Calculations on a parallel bilayer of SnS2 on ZrS2 in AbC AbC stacking (sites lettered from the bottom, anions in capitals, strained to a common lattice) with optB86b-vdW (remark: not checked against measurements) yield a change in electrostatic potential from the bottom vacuum to the top vacuum of -30.1 mV, an interlayer shear mode frequency in the rigid-layer approximation of 20.3 cm^-1 and an interlayer breathing frequency ωLB in the rigid-layer model of 36.9 cm^-1.
With r2SCAN+rVV10, we obtain for bis(tert-butylimido)bis(dimethylamido)molybdenum adsorbed on a full inhibitor layer of acetic acid (bound by AcOH → C2H3O2* + ½ H2; 7.4 per nm²), less one molecule per cell, on W(110) (clean surface) (supercell area of 1.48 nm²) a nearest molecule-to-inhibitor H-H distance of 2.34 Å, a vertical distance of the precursor's Mo above the undisturbed layer's highest heavy atom of 4.7 Å and a net Bader charge of the adsorbed molecule of 0.00 e.
Calculations on aniline adsorbed on β-Si3N4(0001) with 6.0 NH2 and 6.0 NH per nm² (coverage 0.67 per nm², intact) with RPA+rSE@PBEsol//r2SCAN+rVV10 (remark: not checked against measurements) yield an adsorption energy, defined as E(adsorbate/surface) − E(surface) − E(free adsorbate) of -0.60 eV.
Calculations on substitutional lithium on the aluminum site (Li_Al) in cubic AlAs (in the q = -2 charge state) with r²SCAN yield a radial distance R of the 4 nearest As atoms from Li of 2.46 Å and a radial force constant kr between Li and each of its 4 nearest As neighbours of 2.9 eV/Å².
Calculations on (W, N) co-doped rutile TiO2 with 1 W replacing Ti and 2 N replacing O in 8 formula units (T = 0 K, single domain, strain fixed at the zero-stress geometry, most favorable configuration found, SG Cm, ideal rutile cell axes, a ≤ b) with LDA (remark: the same calculation in r2SCAN+rVV10 missed its lab check; the cell is polar, so this may be a frozen ferroelectric's response; undoped rutile TiO2 comes out much too soft) yield a relative permittivity εr in the c direction from the D–E chord between ±1 MV/cm of 187, an induced dipole moment per unit volume at 1 MV/cm along +c or −c, whichever is dielectrically stiffer of 14.99 μC/cm², a stored energy per unit volume at 1 MV/cm applied along c in the stiffer sense of 6.48 J/cm³, a P_ind (1 MV/cm, c axis, softer polarity) of 17.99 μC/cm² and a stored energy density at 1 MV/cm along c (softer field polarity) of 8.86 J/cm³.
Calculations on the reaction O-H* + MoO2Cl2 → O-MoO2Cl* + HCl at a full inhibitor layer of ethanol (bound by EtOH + OH* → C2H5O* + H2O; 5.9 per nm²) on a-HfO2 with an OH site density of 6.7 sites/nm² (supercell area of 1.19 nm²) with r2SCAN+rVV10 (remark: not checked against measurements; a surface atom is drawn up, over an unknown barrier; one patch of a glass that a learned potential made; the separated products may be too high) yield a ΔEr for non-interacting reactants going to non-interacting products of 0.70 eV.
With rev-vdW-DF2, we obtain for an ordered monolayer of the amine C10H6F17N (R-NH2 → RNH2*, R = 1H,1H,2H,2H-perfluorodecyl) on adsorbate-free Mo(110) surface (coverage 2.86 molecules nm⁻², 1 per surface cell) (remark: this kind of calculation missed its lab check) a ML thickness (top atom of uncoated substrate to top atom of film, leaving out H) of 12.0 Å.
With r2SCAN+rVV10, we obtain for tetragonal (P42/nmc) Hf0.5Zr0.5O2 with Mg on 3.12% of the cation sites and compensating vacancies on 1.56% of the O sites (clamped to the polar phase's (111) plane at +3% biaxial strain, in its own lowest orientation, one quasi-random Zr16Hf15MgO63 cell) (remark: the tetragonal cell is distorted, and is tetragonal only on average) an effective coordination number of O of 3.3 and an average first-shell bond length of O of 2.136 Å.
Calculations on an O vacancy with added N near the interface of orthorhombic Hf0.5Zr0.5O2(100) on amorphous SiO2 (0.3 Å from interface 1, on the orthorhombic Hf0.5Zr0.5O2 side) with HISS (remark: one site in one model; a metastable level in HSE06; includes a wider rearrangement of the stack; the same calculation in HSE06 missed its lab check) yield a defect charge transition energy (+3/+2) above the valence band edge of orthorhombic Hf0.5Zr0.5O2 of 2.83 eV, a defect charge transition energy (+2/+1) above the valence band edge of orthorhombic Hf0.5Zr0.5O2 of 2.65 eV and a defect charge transition energy (+1/0) above the valence band edge of orthorhombic Hf0.5Zr0.5O2 of 2.77 eV.
Calculations on a free-standing (10-10) film of 12 cation layers cut from α (corundum, R-3c) Al2O3 (indexed on a 4.8 × 4.8 × 13.0 Å cell, with 3 NH3 taken up on each face per 62 Å² cell) with r2SCAN+rVV10 (remark: not checked against measurements) yield a mean surface M–(μ_3-O) bond distance of 1.88 Å, a Bader partial charge averaged over surface oxygen atoms bridging 3 cations of -1.64 e, an average bond length d_avg between surface OH and its 2 coordinating cations of 1.87 Å and a mean Bader charge of surface μ_2-OH of -0.87 e.
Calculations on SnO2 (tetragonal, P42/mnm) with 6.25% Ce occupancy of the Sn site (1.7×10²¹ cm⁻³) (periodic dopants in the neutral charge state, lattice vectors of the r2SCAN-relaxed undoped host, spin-orbit effects omitted) with TASK on r2SCAN geometries (remark: not checked against measurements) yield a calculated mean in-gap impurity-band position ⟨EIB⟩ − E_VBM of 2.89 eV, a calculated lower edge of the in-gap impurity band relative to the VBM of 2.73 eV, a calculated in-gap impurity band maximum above the valence band edge of 2.99 eV, a degree of filling of the impurity band in the forbidden gap of 0.0 %, a Ce character of the in-gap impurity band of 98 % and a contribution of the atoms neighboring Ce to the in-gap impurity band of 1 %.
Calculations on the gas-phase reaction [ZnMe(OiPr)]2 → 2 ZnMe(OiPr) with ωB97M-V//PBE0-D3(BJ) (remark: not checked against measurements) yield a Δ_dissH(298 K) of 156.1 kJ mol⁻¹, a ΔG_rxn at 298 K and 1 bar of 101 kJ mol⁻¹, a ΔG_rxn at 500 K and 1 bar of 61 kJ mol⁻¹ and a ΔG_rxn at 700 K and 1 bar of 21 kJ mol⁻¹.
With r²SCAN, we obtain for Cu substituting for Si at the Σ5 (310)[001] symmetric tilt grain boundary in diamond-cubic Si (substituting for Si 0.4 Å from the boundary plane, charge 0, one solute atom per 0.94 nm²) (remark: not checked against measurements) an E_seg relative to a substitutional site in bulk Si (negative if bound) of -0.22 eV.
With r²SCAN, we obtain for a random hcp Ru0.917Mo0.083 alloy an a-axis lattice constant of 2.715 Å, a lattice constant c of 4.280 Å, a mean Mo-Mo bond distance of 2.722 Å, an average Mo-Ru bond length, d_avg of 2.692 Å and a mean Ru-Ru bond distance of 2.682 Å.
Calculations on the gas-phase reaction [In(NCO)3]2 → 2 In(NCO)3 with ωB97M-V//PBE0-D3(BJ) (remark: not checked against measurements) yield a Δ_dissH(298 K) of 173.4 kJ mol⁻¹, a ΔG_rxn at 298 K and 1 bar of 121 kJ mol⁻¹, a ΔG_rxn at 500 K and 1 bar of 83 kJ mol⁻¹ and a ΔG_rxn at 700 K and 1 bar of 46 kJ mol⁻¹.
Calculations on HF on fluorinated monoclinic ZrO2(001) with F_br at 7.5 nm⁻² (coverage 0.93 per nm², reacted: split into F (on Zr) and H (on O), 1 F-H bond opened) with r2SCAN+rVV10 yield a nonlocal dispersion contribution to the adsorption energy of -0.11 eV.